When the gas-phase dissociative electron attachment e⁻ + Te(OH)(OEt) → Te(OH) + OEt⁻ is calculated with r2SCAN-D4//ωB97X-D3(BJ) (remark: not checked against measurements), the 0 K thermochemical limit for the reaction is 0.68 eV.
We ran ωB97M-V//ωB97X-D3(BJ) on the SnH₃⁻ + SiH₃⁺ ion-pair channel of gas-phase SnH₃(SiH₃) under electron impact (remark: not checked against measurements) and found that its 0 K thermochemical limit for the reaction is 8.97 eV.
When the gas-phase ion-pair formation e⁻ + HfF4(thf) → HfF3(thf)⁺ + F⁻ + e⁻ (thf: tetrahydrofuran) is calculated with PBE0-D3(BJ)//ωB97X-D3(BJ) (remark: not checked against measurements), the 0 K thermochemical limit for the reaction is 8.95 eV.
We ran PBE0-D3(BJ)//ωB97X-D3(BJ) on electron-impact cracking of GeH₃(NCO) gas to GeH₃⁺ + NCO + 2e⁻ (remark: not checked against measurements) and found that its 0 K thermochemical limit for the reaction is 12.12 eV.
When the gas-phase dissociative ionization e⁻ + TiF4(PMe3) → TiF3(PMe3) + F⁺ + 2 e⁻ is calculated with B2GP-PLYP-D3(BJ)//ωB97X-D3(BJ) (remark: not checked against measurements), the 0 K thermochemical limit for the reaction is 22.70 eV.
When the gas-phase dissociative electron attachment e⁻ + C2F3Br → CFBrCF + F⁻ (parent molecule: bromotrifluoroethylene) is calculated with PBE0-D3(BJ)//ωB97X-D3(BJ) (remark: not checked against measurements), the 0 K thermochemical limit for the reaction is 2.09 eV.
We ran r2SCAN-D4//ωB97X-D3(BJ) on the gas-phase ion-pair formation e⁻ + BCl2(OSiMe3) → BCl(OSiMe3)⁺ + Cl⁻ + e⁻ (remark: not checked against measurements) and found that its 0 K thermochemical limit for the reaction is 7.50 eV.
We ran B2GP-PLYP-D3(BJ)//ωB97X-D3(BJ) on the gas-phase dissociative ionization e⁻ + SiH2FBr → SiH2F + Br⁺ + 2 e⁻ (remark: not checked against measurements) and found that its 0 K thermochemical limit for the reaction is 15.75 eV.
We ran ωB97M-V//ωB97X-D3(BJ) on electron-impact cracking of Ru(C₂H₄)(CO)₂ gas to Ru(CO)₂⁺ + C₂H₄ + 2e⁻ (remark: not checked against measurements; unsure, as CCSD(T) disagrees) and found that its 0 K thermochemical limit for the reaction is 8.71 eV.
When the gas-phase ion-pair dissociation e⁻ + TaHCl₃ → TaHCl₂⁺ + Cl⁻ + e⁻ is calculated with B2GP-PLYP-D3(BJ)//ωB97X-D3(BJ) (remark: not checked against measurements), the 0 K thermochemical limit for the reaction is 8.88 eV.
We ran PBE0-D3(BJ)//ωB97X-D3(BJ) on the loss of H⁻ from GaHI on gas-phase electron attachment to leave neutral GaI (remark: not checked against measurements) and found that its 0 K thermochemical limit for the reaction is 0.47 eV.
When the gas-phase dissociative electron attachment e⁻ + CF3COMe → CH3C(O)CF2 + F⁻ (parent molecule: 1,1,1-trifluoroacetone) is calculated with B2GP-PLYP-D3(BJ)//ωB97X-D3(BJ) (remark: not checked against measurements), the 0 K thermochemical limit for the reaction is 1.56 eV.